With DFT-HSE06, we obtain for TaNb2Sb3 in No. 109 an E_f of -0.22 eV per atom.
With vdW-DF3-opt1, we obtain for KY2NbO6 in C2/m an average volume per atom of 13.7 Å^3/atom.
Calculations on TiNb2Sb in Ama2 with DFT-PBEsol yield an average volume per atom of 17.7 Å^3/atom.
Calculations on Cd3HgTe4 in R3m (+0.75% uniaxial strain along [1-100]) with GW (G0W0 from HSE06) yield a theoretical bandgap energy of 1.03 eV. Experiment gives Cd0.75Hg0.25Te (alloy, F-43m) an optical gap of 1.15 eV (film, electrodeposited as x = 0.72, annealed at 300 C with Hg loss, optical absorption).
With DFT-r2SCAN, we obtain for yttrium pentaphosphide in No. 11 (+1.6% strain along the [010] axis, no transverse cell relaxation) a lowest zone-center optical phonon frequency (negative if imaginary) of 101.8 1/cm.
With DFT-PBEsol, we obtain for Ta3C2As in No. 194 a c33 of 418.2 GPa, a c44 of 191.7 GPa, a Poisson's ratio (Voigt–Reuss–Hill average) of 0.263, a longitudinal acoustic velocity (polycrystalline average) of 5.739 km/s, a polycrystalline transverse sound velocity of 3.256 km/s and a θ_D from the mean sound velocity of 460.3 K.
Calculations on MgAuAs in No. 186 with DFT-PBEsol yield an average volume per atom of 19.2 Å^3/atom.
Calculations on Rb2LiRhF6 in No. 225 with DFT-PBEsol yield an average volume per atom of 13.8 Å^3/atom.
With SevenNet-l3i5 (machine-learned potential), we obtain for ilmenite-type sodium manganese trichloride (under biaxial strain of -1.5% in the (11-20) plane) (remark: without LO-TO splitting) a highest Γ-point phonon frequency of 241 1/cm.
With DFT-r2SCAN, we obtain for KSr2O6I in No. 148 (under biaxial strain of +1.5% in the (11-20) plane) (remark: doubtful: the cells may differ in a second way, such as a distortion that only some of them made, so their differences needn't come from the stated change) an average volume per atom of 15.6 Å^3/atom.
With DFT-r2SCAN, we obtain for Mo2Pd5Ir in Amm2 (+2.25% shear strain between [100] and [001]) a lowest zone-center optical phonon frequency (negative if imaginary) of 69.43 1/cm.
Calculations on BaScAgS2Se in Cmcm with DFT-r2SCAN yield a lattice parameter a of 4.048 Å, a b-axis length of 13.87 Å, a c-axis length of 10.27 Å, a crystal density of 4.991 g cm⁻³, a mean nearest-neighbour (NN) spacing of 2.642 Å and a shortest bond length from Se to its first coordination sphere of 2.588 Å.